Task: estimate the harmonic transition-state theory on optB88-vdW//rev-vdW-DF2 result for SiHOC(CF3)(CHC(CF3)(O))(ads) → SiOC(CF3)(CHC(CF3)(O))(ads) + H(ads) on Ru(0001) (remark: the same calculation in rev-vdW-DF2 missed its lab check on barriers).
Answer: log10 of the forward rate constant in s⁻¹ (200 °C) 11.8, log10 of the forward rate constant in s⁻¹ (300 °C) 12.1, log10 of the forward rate constant in s⁻¹ (400 °C) 12.2 and log10 of the backward rate constant in s⁻¹ (300 °C, per site at unit coverages) 9.8

Task: estimate the rev-vdW-DF2 on r2SCAN+rVV10 geometries result for one H2 molecule on free-standing graphene with a 21.8° tilt boundary of pentagons and heptagons (remark: r2SCAN+rVV10 missed its lab check on the few such cases measured; partly strain, at r2SCAN+rVV10's lattice constant).
Answer: energy relative to the free gas (at the transition state for passing through) 7.29 eV and barrier to pass through the sheet from its physisorption well 7.35 eV

Q: What does ωB97M-V//ωB97X-D3(BJ) give for the gas-phase dissociative electron attachment e⁻ + MoO2Me → MoO2 + CH3⁻ (remark: not checked against measurements)?
A: The thermochemical threshold energy at 0 K is 2.94 eV.

Task: estimate the HSE06 result for a complex of one oxygen vacancy and 2 additional fluorine atoms near the boundary between an amorphous Al2O3 film and bixbyite-phase In2O3(001) (distance from interface 1 into the amorphous Al2O3: 5.2 Å) (remark: one site in one model; the defect moves or rebonds away from this site; not checked against measurements).
Answer: binding energy (positive if bound) relative to 2 separate atoms of interstitial F 5.2 Å into the amorphous Al2O3 (Fermi level at the CBM of bixbyite In2O3) 3.15 eV

Task: estimate the r2SCAN+rVV10 result for one Ru adatom on pseudomorphic 2 ML Ru/Ir(111) (remark: not checked against measurements; the added element's arrangement is assumed).
Answer: hopping diffusion barrier in the easiest direction 0.599 eV

Task: estimate the PBE0-D3(BJ)//ωB97X-D3(BJ) result for the splitting of a free BCl(OH)2 molecule into neutral B(OH)2 and Cl fragments (remark: not checked against measurements).
Answer: bond dissociation energy at 0 K 5.15 eV

Q: What does r2SCAN+rVV10 give for a slab model of the tetragonal HfO2 (101) surface (P42/nmc, free-standing, 5 cation layers) (hkl in the 3.6 × 3.6 × 5.2 Å cell setting, 3 HCl/45 Å² adsorbed on each face) (remark: not checked against measurements; it may have no barrier to the lower form; some molecules are loosely bound and turn easily; sensitive to the arrangement of H; only metastable; the k-mesh can miss a band edge)?
A: The ionisation energy (mean of both faces) is 7.91 eV, the electron affinity (mean of both faces) is 3.23 eV and the theoretical band gap (counting any surface states) is 4.68 eV.

Q: What does harmonic transition-state theory on rev-vdW-DF2 give for the reaction ScCl* → Sc* + Cl* on Al/Sc-terminated Al3Sc(111) precovered with 12.1 N per nm² (1.16 nm² cell) (remark: this method missed its lab check on clean surfaces' barriers; the surface itself rearranges; the layer rearranges into a higher form than its reference, and a lower one may exist; the layer rearranges into a lower form than its reference; the layer has a lower arrangement that the search missed; the barrier may be too high, as the path starts above the reactants' lowest state; may include a further rebuilding of the surface)?
A: The log10 of the backward rate constant in s⁻¹ (300 °C, per site at unit coverages) is 5.6.

Task: estimate the LAK + Boltzmann transport with a constant mean free path result for H2Li2Pd (I4/mmm, tetragonal) (cell and coordinates from the r²SCAN meta-GGA) (remark: not checked against measurements).
Answer: transverse orbital magnetoresistance Δρ/ρ (averaged over three axes, with field times mean free path at 100 T nm) 0.90 %, transverse orbital magnetoresistance Δρ/ρ (averaged over three axes, with field times mean free path at 1000 T nm) 46 %, longitudinal orbital magnetoresistance Δρ/ρ (averaged over three axes, with field times mean free path at 100 T nm) 1.2 % and longitudinal orbital magnetoresistance Δρ/ρ (averaged over three axes, with field times mean free path at 1000 T nm) 57 %

Task: estimate the HSE06-D3//r2SCAN+rVV10 result for SiCl4 on clean β-Si3N4(10-10) (undissociated, 0.76 molecules/nm²) (remark: not checked against measurements; at best metastable, as a reacted form is lower in r2SCAN+rVV10).
Answer: adsorption energy (negative if bound) -1.00 eV

Q: What does r2SCAN with spin–orbit coupling + Boltzmann transport give for Ag2CaGe2 (I4/mmm, tetragonal) (remark: the same calculation in r2SCAN missed its lab check)?
A: The electron mean free path at 295 K, as ρλ over the phonon-limited resistivity (along a) is 13.2 nm, the electron mean free path at 295 K, as ρλ over the phonon-limited resistivity (along c) is 14.2 nm, the current-weighted electron mean free path at 295 K (along a) is 14.0 nm and the current-weighted electron mean free path at 295 K (along c) is 14.3 nm.

Task: estimate the r2SCAN+rVV10 result for a Hf atom (in C8H23HfN4; bonded to 4 N) of reacted Hf(NMe2)4 (split into C8H23HfN4 (on W) and H (on W)) on bare W(110) surface (0.88 nm⁻² coverage) (remark: other products may be lower).
Answer: shortest bond length Hf-N 2.08 Å, longest bond length Hf-N 2.16 Å and height above the adsorbate-free surface's top heavy atom 2.6 Å

Q: What does DD-r2SCAN give for the As_{Al} defect in corundum (Al2O3) (lowest-energy structure taken separately for each charge) (remark: not checked against measurements)?
A: The transition level above valence band (+2/0) is 5.08 eV, the pressure coefficient of the transition level's height above the valence band (+2/0) is 22 meV/GPa and the pressure coefficient of the transition level's depth below the conduction band (+2/0) is 29 meV/GPa.

Task: estimate the RPBE//r2SCAN+rVV10 result for the reaction O-H* + NiCp2 → O-Ni(C5H5)* + CpH (first ligand exchange) on hydroxylated α-cristobalite SiO2(101) with 4.9 single silanols per nm² (in-plane supercell area 1.63 nm²) (remark: r2SCAN+rVV10 missed its lab check on barriers; its electronic state is in doubt).
Answer: reverse barrier (from the adsorbed products) 0.65 eV

Q: What does RPBE//rev-vdW-DF2 give for *CH3F → *CH3 + *F on t-WSi2(112) (tetragonal phase, Si-terminated) (remark: not checked against measurements)?
A: The reaction energy (each species adsorbed separately) is -3.02 eV.

Task: estimate the HSE06-D3//r2SCAN+rVV10 result for AlMeCl2 adsorbed on hydroxylated anatase TiO2(001), with 4.7 terminal OH per nm² (undissociated, 0.78 molecules/nm²) (remark: not checked against measurements; the real surface's reconstruction is left out; counts from the monomer, though the vapour can be largely dimers).
Answer: adsorption energy (negative if bound) -2.05 eV